Computed values

vdW-DF-cx gives CHfN2Nb2 (I4mm) (remark: doubtful: it includes the strain energy of another functional's geometry) an enthalpy of formation of -1.45 eV/atom. Experimentally, NiSi2 (Fm-3m) has a formation enthalpy of -92.9 kJ/mol, or -0.321 eV/atom (298 K). r2SCAN predicts that NiSi2 (I4/mcm) has an enthalpy of formation of -0.14 eV/atom. WC predicts that O5PbW (I4mm) (remark: doubtful: it includes the strain energy of another functional's geometry) has an enthalpy of formation of -1.37 eV/atom. PBE gives CN4Nb3Zr2 (Immm) an enthalpy of formation of -1.34 eV/atom. PET-OMat-S (machine-learned potential) gives Co4HfNbSi4 (Cmmm) an enthalpy of formation of -0.66 eV/atom. SCAN predicts that C3Ge2Pb5 (P3m1) (remark: doubtful: it includes the strain energy of another functional's geometry) has an enthalpy of formation of 1.11 eV/atom. r2SCAN+rVV10 predicts that S7SeSn2W2 (Pm) (remark: doubtful: it includes the strain energy of another functional's geometry) has an enthalpy of formation of -0.37 eV/atom. SevenNet-0 (machine-learned potential) predicts that AlO4Ta (P2/c) has an enthalpy of formation of -2.95 eV/atom. rSCAN gives Ga2NbSc (P4/mmm) (remark: doubtful: it includes the strain energy of another functional's geometry) an enthalpy of formation of -0.46 eV/atom. SevenNet-0 (machine-learned potential) gives Cd3PbTe4 (R3m) an enthalpy of formation of -0.44 eV/atom. PBEsol predicts that C2SiZr (P3m1) has an enthalpy of formation of -0.02 eV/atom. PBEsol gives NbSi4VZr2 (Pmm2) an enthalpy of formation of -0.45 eV/atom. LDA gives BaO6Ru2Sr (Amm2) (remark: doubtful: it includes the strain energy of another functional's geometry) an enthalpy of formation of -2.10 eV/atom. MACE-MPA-0 (machine-learned potential) predicts that BaO6SnZr2 (P4/mmm) has an enthalpy of formation of -2.90 eV/atom. PET-OMat-S (machine-learned potential) gives IrNi2PdSi4 (Pm) an enthalpy of formation of -0.53 eV/atom. Experiment gives ITl (Cmcm) a formation enthalpy of -123.9 kJ/mol, or -0.6421 eV/atom (298 K). r2SCAN+rVV10 gives CsCl-type ITl (Pm-3m) an enthalpy of formation of -0.91 eV/atom.